Calculated properties

Calculations on Sr3Ag4In2 [C2/m] with r2SCAN yield a 4d-projected electron count per Ag site in the occupied bands of 9.9, a centroid of the occupied Ag 4d PDOS (E_F = 0) of -4.89 eV, a 5s-projected electron count per In site in the occupied bands of 1.6, a centroid of the occupied In 5s PDOS (E_F = 0) of -5.33 eV, a 5p-projected electron count per In site in the occupied bands of 2.8 and a centroid of the occupied In 5p PDOS (E_F = 0) of -1.75 eV. Calculations on Hf3Co2RhGa3 [#189] with r2SCAN yield a 5d-projected electron count per Hf site in the occupied bands of 3.1, a centroid of the occupied Hf 5d PDOS (E_F = 0) of -2.48 eV, a 3d-projected electron count per Co site in the occupied bands of 7.8, a centroid of the occupied Co 3d PDOS (E_F = 0) of -1.95 eV, a 4d-projected electron count per Rh site in the occupied bands of 8.3 and a centroid of the occupied Rh 4d PDOS (E_F = 0) of -2.93 eV. With r2SCAN+rVV10, we obtain for KHC5O4S2 [P21/c] a 3p-projected electron count per K site in the occupied bands of 6.0, a band center ε_3p − E_VBM of occupied K states of -13.17 eV, a 1s-projected electron count per H site in the occupied bands of 0.4, a band center ε_1s − E_VBM of occupied H states of -10.58 eV, a 2p-projected electron count per C site in the occupied bands of 2.1 and a band center ε_2p − E_VBM of occupied C states of -6.66 eV. Calculations on C6H5BKN3 [P-1] with r2SCAN+rVV10 yield a 3p-projected electron count per K site in the occupied bands of 6.0, a band center ε_3p − E_VBM of occupied K states of -11.39 eV, a 2p-projected electron count per B site in the occupied bands of 2.2, a band center ε_2p − E_VBM of occupied B states of -5.31 eV, a 2p-projected electron count per C site in the occupied bands of 2.8 and a band center ε_2p − E_VBM of occupied C states of -3.71 eV. With r2SCAN, we obtain for CaRu2Ge2 [#70] a 4d-projected electron count per Ru site in the occupied bands of 7.6, a centroid of the occupied Ru 4d PDOS (E_F = 0) of -2.12 eV, a 4s-projected electron count per Ge site in the occupied bands of 1.4, a centroid of the occupied Ge 4s PDOS (E_F = 0) of -8.90 eV, a 4p-projected electron count per Ge site in the occupied bands of 2.8 and a centroid of the occupied Ge 4p PDOS (E_F = 0) of -3.16 eV. With r2SCAN+U, we obtain for BaSrCaFeO6 [#216] a 5p-projected electron count per Ba site in the occupied bands of 5.9, a centroid of the occupied Ba 5p PDOS (E_F = 0) of -10.42 eV, a 3d-projected electron count per Fe site in the occupied bands of 5.6, a centroid of the occupied Fe 3d PDOS (E_F = 0) of -5.29 eV, a 2p-projected electron count per O site in the occupied bands of 5.1 and a centroid of the occupied O 2p PDOS (E_F = 0) of -1.97 eV. Calculations on Ca4ZnAl [#123] with r2SCAN yield a 3d-projected electron count per Zn site in the occupied bands of 10, a centroid of the occupied Zn 3d PDOS (E_F = 0) of -7.13 eV, a 3p-projected electron count per Al site in the occupied bands of 3.1 and a centroid of the occupied Al 3p PDOS (E_F = 0) of -1.35 eV. With r2SCAN, we obtain for Sc5Sn2 [C2/c] a 3d-projected electron count per Sc site in the occupied bands of 1.9, a centroid of the occupied Sc 3d PDOS (E_F = 0) of -1.21 eV, a 5s-projected electron count per Sn site in the occupied bands of 1.4, a centroid of the occupied Sn 5s PDOS (E_F = 0) of -7.84 eV, a 5p-projected electron count per Sn site in the occupied bands of 3.3 and a centroid of the occupied Sn 5p PDOS (E_F = 0) of -2.62 eV. With r2SCAN, we obtain for CeHfGe2O8 [I-4m2] a 5d-projected electron count per Ce site in the occupied bands of 1.4, a band center ε_5d − E_VBM of occupied Ce states of -2.86 eV, a 4f-projected electron count per Ce site in the occupied bands of 0.8, a band center ε_4f − E_VBM of occupied Ce states of -1.36 eV, a 5d-projected electron count per Hf site in the occupied bands of 1.6 and a band center ε_5d − E_VBM of occupied Hf states of -3.03 eV. With r2SCAN+rVV10, we obtain for C7H5CdN3S2 [#14] a 1s-projected electron count per H site in the occupied bands of 0.7, a band center ε_1s − E_VBM of occupied H states of -5.98 eV, a 3p-projected electron count per S site in the occupied bands of 4.4 and a band center ε_3p − E_VBM of occupied S states of -2.13 eV. Calculations on SrLa4Al4TiO15 [#65] with r2SCAN yield a 5d-projected electron count per La site in the occupied bands of 1.1, a band center ε_5d − E_VBM of occupied La states of -2.66 eV, a 4f-projected electron count per La site in the occupied bands of 0.2, a band center ε_4f − E_VBM of occupied La states of -1.63 eV, a 3p-projected electron count per Al site in the occupied bands of 0.6 and a band center ε_3p − E_VBM of occupied Al states of -3.91 eV. With r2SCAN, we obtain for AuSb2Se [Pmmm] a 5d-projected electron count per Au site in the occupied bands of 9.6, a centroid of the occupied Au 5d PDOS (E_F = 0) of -4.81 eV, a 5s-projected electron count per Sb site in the occupied bands of 1.9, a centroid of the occupied Sb 5s PDOS (E_F = 0) of -9.21 eV, a 5p-projected electron count per Sb site in the occupied bands of 3.1 and a centroid of the occupied Sb 5p PDOS (E_F = 0) of -3.66 eV. Calculations on NaAg(NO3)2 [C2/c] with r2SCAN yield a 4d-projected electron count per Ag site in the occupied bands of 9.9, a band center ε_4d − E_VBM of occupied Ag states of -1.14 eV, a 2p-projected electron count per N site in the occupied bands of 1.8, a band center ε_2p − E_VBM of occupied N states of -8.46 eV, a 2p-projected electron count per O site in the occupied bands of 4.5 and a band center ε_2p − E_VBM of occupied O states of -3.91 eV. With r2SCAN+U, we obtain for BaCr(AsO4)2 [#12] a 5p-projected electron count per Ba site in the occupied bands of 5.9, a band center ε_5p − E_VBM of occupied Ba states of -10.31 eV, a 3d-projected electron count per Cr site in the occupied bands of 3.9, a band center ε_3d − E_VBM of occupied Cr states of -2.99 eV, a 4s-projected electron count per As site in the occupied bands of 0.5 and a band center ε_4s − E_VBM of occupied As states of -8.64 eV. With r2SCAN, we obtain for Cu2Au2Ga [#36] a 4p-projected electron count per Ga site in the occupied bands of 2.6 and a centroid of the occupied Ga 4p PDOS (E_F = 0) of -4.23 eV. With r2SCAN, we obtain for K2PdH4 [#139] a 3p-projected electron count per K site in the occupied bands of 6.0, a band center ε_3p − E_VBM of occupied K states of -12.60 eV, a 4d-projected electron count per Pd site in the occupied bands of 9.3, a band center ε_4d − E_VBM of occupied Pd states of -1.16 eV, a 1s-projected electron count per H site in the occupied bands of 1.3 and a band center ε_1s − E_VBM of occupied H states of -1.73 eV. Calculations on Zr4NiCu [I422] with r2SCAN yield a 4d-projected electron count per Zr site in the occupied bands of 3.2, a centroid of the occupied Zr 4d PDOS (E_F = 0) of -1.50 eV, a 3d-projected electron count per Ni site in the occupied bands of 8.8, a centroid of the occupied Ni 3d PDOS (E_F = 0) of -2.27 eV, a 3d-projected electron count per Cu site in the occupied bands of 9.6 and a centroid of the occupied Cu 3d PDOS (E_F = 0) of -3.86 eV. With r2SCAN, we obtain for ScIr4Ga3 [#123] a 3d-projected electron count per Sc site in the occupied bands of 1.9, a centroid of the occupied Sc 3d PDOS (E_F = 0) of -3.37 eV, a 5d-projected electron count per Ir site in the occupied bands of 8.1, a centroid of the occupied Ir 5d PDOS (E_F = 0) of -3.28 eV, a 4s-projected electron count per Ga site in the occupied bands of 1.0 and a centroid of the occupied Ga 4s PDOS (E_F = 0) of -8.32 eV. Calculations on C3H4N4 [#14] with r2SCAN+rVV10 yield a 2p-projected electron count per C site in the occupied bands of 2.3, a band center ε_2p − E_VBM of occupied C states of -5.79 eV, a 1s-projected electron count per H site in the occupied bands of 0.6, a band center ε_1s − E_VBM of occupied H states of -6.94 eV, a 2p-projected electron count per N site in the occupied bands of 3.6 and a band center ε_2p − E_VBM of occupied N states of -4.55 eV. With r2SCAN, we obtain for ordered Rb0.5K0.5C [#62] a 4p-projected electron count per Rb site in the occupied bands of 6.0, a band center ε_4p − E_VBM of occupied Rb states of -10.55 eV, a 3p-projected electron count per K site in the occupied bands of 6.0, a band center ε_3p − E_VBM of occupied K states of -12.87 eV, a 2p-projected electron count per C site in the occupied bands of 3.3 and a band center ε_2p − E_VBM of occupied C states of -1.14 eV. Calculations on Sc6NiPd5 [#71] with r2SCAN yield a 3d-projected electron count per Sc site in the occupied bands of 1.8, a centroid of the occupied Sc 3d PDOS (E_F = 0) of -2.42 eV, a 3d-projected electron count per Ni site in the occupied bands of 8.9, a centroid of the occupied Ni 3d PDOS (E_F = 0) of -1.96 eV, a 4d-projected electron count per Pd site in the occupied bands of 9.3 and a centroid of the occupied Pd 4d PDOS (E_F = 0) of -3.77 eV. With r2SCAN, we obtain for LiYbNb2O6F [#119] a 2p-projected electron count per O site in the occupied bands of 4.9, a centroid of the occupied O 2p PDOS (E_F = 0) of -5.41 eV, a 2p-projected electron count per F site in the occupied bands of 5.6 and a centroid of the occupied F 2p PDOS (E_F = 0) of -7.37 eV. With r2SCAN, we obtain for YMnGa4 [Cmcm] a 4p-projected electron count per Ga site in the occupied bands of 2.1 and a centroid of the occupied Ga 4p PDOS (E_F = 0) of -3.49 eV. With r2SCAN, we obtain for Y6Rh5Pd [#65] a 4d-projected electron count per Y site in the occupied bands of 2.0, a centroid of the occupied Y 4d PDOS (E_F = 0) of -2.56 eV, a 4d-projected electron count per Rh site in the occupied bands of 8.4, a centroid of the occupied Rh 4d PDOS (E_F = 0) of -2.47 eV, a 4d-projected electron count per Pd site in the occupied bands of 9.3 and a centroid of the occupied Pd 4d PDOS (E_F = 0) of -3.56 eV. With r2SCAN, we obtain for Sc2HfIr2 [P-3m1] a 3d-projected electron count per Sc site in the occupied bands of 1.8, a centroid of the occupied Sc 3d PDOS (E_F = 0) of -2.04 eV, a 5d-projected electron count per Hf site in the occupied bands of 3.0, a centroid of the occupied Hf 5d PDOS (E_F = 0) of -2.88 eV, a 5d-projected electron count per Ir site in the occupied bands of 8.1 and a centroid of the occupied Ir 5d PDOS (E_F = 0) of -3.00 eV. With r2SCAN, we obtain for K2Al(SO4)F3 [#60] a 3p-projected electron count per K site in the occupied bands of 6.0, a band center ε_3p − E_VBM of occupied K states of -10.46 eV, a 3p-projected electron count per Al site in the occupied bands of 0.6, a band center ε_3p − E_VBM of occupied Al states of -5.15 eV, a 3p-projected electron count per S site in the occupied bands of 1.2 and a band center ε_3p − E_VBM of occupied S states of -5.78 eV. Calculations on CaCoPt2Si2 [#65] with r2SCAN yield a 3d-projected electron count per Co site in the occupied bands of 8.1, a centroid of the occupied Co 3d PDOS (E_F = 0) of -1.95 eV, a 5d-projected electron count per Pt site in the occupied bands of 9.0, a centroid of the occupied Pt 5d PDOS (E_F = 0) of -4.39 eV, a 3p-projected electron count per Si site in the occupied bands of 3.0 and a centroid of the occupied Si 3p PDOS (E_F = 0) of -4.73 eV. Calculations on B1 rubidium fluoride with r2SCAN yield a 4p-projected electron count per Rb site in the occupied bands of 6.0, a band center ε_4p − E_VBM of occupied Rb states of -7.35 eV, a 2p-projected electron count per F site in the occupied bands of 5.8 and a band center ε_2p − E_VBM of occupied F states of -0.29 eV. Calculations on Ti5Nb3 [Pmm2] with r2SCAN yield a 3d-projected electron count per Ti site in the occupied bands of 2.9, a centroid of the occupied Ti 3d PDOS (E_F = 0) of -1.13 eV, a 4d-projected electron count per Nb site in the occupied bands of 4.5 and a centroid of the occupied Nb 4d PDOS (E_F = 0) of -1.63 eV. Calculations on La12GeSi6 [#204] with r2SCAN yield a 4p-projected electron count per Ge site in the occupied bands of 3.2, a centroid of the occupied Ge 4p PDOS (E_F = 0) of -1.65 eV, a 3p-projected electron count per Si site in the occupied bands of 2.8 and a centroid of the occupied Si 3p PDOS (E_F = 0) of -2.33 eV. Calculations on CaIn2F8 [#12] with r2SCAN yield a 5s-projected electron count per In site in the occupied bands of 0.4, a band center ε_5s − E_VBM of occupied In states of -4.34 eV, a 5p-projected electron count per In site in the occupied bands of 0.5, a band center ε_5p − E_VBM of occupied In states of -2.71 eV, a 2p-projected electron count per F site in the occupied bands of 5.7 and a band center ε_2p − E_VBM of occupied F states of -1.55 eV. With r2SCAN+U+rVV10, we obtain for FeRe2O8 [C2/m] a 3d-projected electron count per Fe site in the occupied bands of 6.1, a band center ε_3d − E_VBM of occupied Fe states of -3.61 eV, a 5d-projected electron count per Re site in the occupied bands of 3.9, a band center ε_5d − E_VBM of occupied Re states of -6.63 eV, a 2p-projected electron count per O site in the occupied bands of 4.7 and a band center ε_2p − E_VBM of occupied O states of -4.50 eV.